Simulation summary

When the (010) surface of Ba4InIrO8 (space group Cmmm) (ending in O over Ba2O) is calculated with r²SCAN, the m_loc of the uppermost Ir sites is 0.81 μB.
We ran HSE06 on the random-alloy phase of InGaSe (In fraction 0.375) (space group R3m) and found that its gap from the valence-band maximum to the conduction-band edge at zone-boundary k = (0.5, 0, 0.5) is 1.87 eV and its gap from the valence-band maximum to the conduction-band edge at zone-boundary k = (0, 0.5, 1) is 1.91 eV.
When Li at the Ga position paired with Ti at the Ga position in β-gallium(III) oxide (space group C2/m) is calculated with PBE0, the binding energy of the complex (> 0 is attractive) for Li_{Ga}• + Ti_{Ga}• ⇌ (Li_{Ga}–Ti_{Ga})•• is 0.00 eV, the binding energy of the complex (> 0 is attractive) for Li_{Ga}× + Ti_{Ga}• ⇌ (Li_{Ga}–Ti_{Ga})• is 0.52 eV, the binding energy of the complex (> 0 is attractive) for Li_{Ga}′ + Ti_{Ga}• ⇌ (Li_{Ga}–Ti_{Ga})× is 0.86 eV and the binding energy of the complex (> 0 is attractive) for Li_{Ga}′′ + Ti_{Ga}• ⇌ (Li_{Ga}–Ti_{Ga})′ is 1.30 eV.
When migration of the S vacancy in MnSn₂S₄ (space group Imma) (path: the easiest that leads in all three directions) is calculated with r²SCAN on a learned potential's paths, the 3D migration barrier is 0.45 eV.